H-covered Si(001)-2×1, strained by −1.5% in its plane, neutral S atom on Si's site, in-plane supercell area 2.29 nm² | RPBE//r2SCAN+rVV10 (remark: r2SCAN+rVV10 missed its lab check; the dopant has lost some of that site's bonds) | E(layer 2) − E(layer 9): -0.14 eV
clean Si(001)-(2×1), neutral Sb atom on Si's site, in-plane supercell area 2.36 nm² | HSE06-D3(BJ)//r2SCAN+rVV10 (remark: r2SCAN+rVV10 missed its lab check; its electronic state is in doubt; may include the trapping of the dopant's carrier; the reference's carrier lies at the surface, so it depends on that one's depth) | E(layer 2) − E(layer 9): -0.48 eV
clean Ge(001)-2×1 at an in-plane strain of −3.0%, neutral Bi atom on Ge's site, in-plane supercell area 1.20 nm² | r2SCAN+rVV10 (remark: this method missed its lab check) | E(layer 2) − E(layer 9): -1.03 eV | ΔE_seg (L9 → L3, trough site between dimer rows), <0 favourable: -0.50 eV | layer-9-to-layer-4 segregation energy, inter-row position, negative values favour segregation: -0.44 eV | E(layer 4, under a dimer row) − E(layer 9): -0.36 eV | energy of the atom in the sixth layer relative to the ninth layer: -0.19 eV